Task: estimate the HSE06 hybrid DFT result for the C–Mg complex (C_Si–Mg_Si) in 4H-SiC (on two quasi-cubic Si lattice sites, total spin moment 1 μB in the -1 charge state and 0 μB in the -2 charge state) (remark: such barriers missed their lab check, and real ones can be far lower).
Answer: classical electron capture barrier at charge -1 from the configuration coordinate diagram 0.69 eV, Marcus barrier for electron capture in charge state -1 0.83 eV and Marcus-theory energy barrier to hole capture, initial charge -2 0.70 eV

Task: estimate the r2SCAN meta-GGA result for Li-doped ZnTe (F-43m, 5.6×10²⁰ cm⁻³, 3.12% of Zn sites substituted) (periodic doping, neutral charge state, lattice vectors held at pristine r2SCAN+rVV10 values, SOC off) (remark: the same calculation in HSE06 missed its lab check).
Answer: calculated change in E_g with doping (host-like valence edge to host-like conduction edge) 0.026 eV

Task: estimate the rev-vdW-DF2 result for the CH3 adsorbate on the Co/Si-terminated CoSi(100) slab with a pre-existing Si adlayer of 13.7 atoms nm⁻² (1.17 nm² surface supercell).
Answer: Bader charge on the adsorbate (net) -0.62 e, ΔWF on adsorption -0.19 eV and largest harmonic frequency of the adsorbed species 3025 cm^-1

Task: estimate the r²SCAN with semicore states result for the 24 Ga atoms in amorphous InGaZnO4 quenched at 3 K/ps (melt-quench model no. 6, without defects) (remark: such values missed their lab check; a learned potential made the glass).
Answer: mean abs(C_Q) of Ga-71 over all sites 17.3 MHz, mean absolute ⁷¹Ga quadrupolar coupling constant C_Q over the 18 sites coordinated by 4 O atoms 18.0 MHz and mean absolute ⁷¹Ga quadrupolar coupling constant C_Q over the 5 sites coordinated by 5 O atoms 15.3 MHz